Computed values

Q: What does r2SCAN give for the P interstitial (Pᵢ) in orthorhombic GeSi₃Ti₂ in Pmmn?
A: The binding energy of a single interstitial P atom is -4.05 eV, the partial atomic volume of a single added P atom is 27.2 Å3 and the change in total magnetic moment of the cell on adding one P atom is 0.00 μB.

Q: What does r2SCAN give for the P interstitial (Pᵢ) in monoclinic GeSi₃Ti₄ in P2₁/m?
A: The binding energy of a single interstitial P atom is -2.66 eV, the partial atomic volume of a single added P atom is 16.4 Å3 and the change in total magnetic moment of the cell on adding one P atom is 0.00 μB.

Task: estimate the r2SCAN result for interstitial P in Nb3B2 in P4/mbm (remark: with the framework broken).
Answer: binding energy of a single interstitial P atom -1.84 eV

Q: What does r2SCAN give for the P interstitial (Pᵢ) in orthorhombic Sc₄HfN₅ (scandium hafnium nitride) in Immm (remark: with one N atom pushed out of its site)?
A: The binding energy of a single interstitial P atom is -6.47 eV and the partial atomic volume of a single added P atom is 23.2 Å3.

Task: estimate the r2SCAN+rVV10 result for the P interstitial (Pᵢ) in trigonal HgSb₂ (mercury antimonide) in P3̄m1 (remark: sensitive to the k-mesh, with the framework broken).
Answer: binding energy of a single interstitial P atom -1.31 eV